DFT results

Sn2TiS3Se3 in P3m1, no. 156; N12-SX; calculated min. direct gap 1.091 eV
Sr2ZrO4 in Pbam, no. 55; r²SCAN; calculated min. direct gap 4.072 eV